Simulation summary

Compound & Case & Functional & Remark & Mixing enthalpy ΔH$_{mix}$ with respect to WMoTe$_{4}$ and WMoSe$_{4}$ in the same 2D structure [meV per atom] \\
\hline
WMoTeSe$_{3}$ & two-dimensional structure & vdW-DF-cx & doubtful: it includes the strain energy of another functional's geometry & 9.939 \\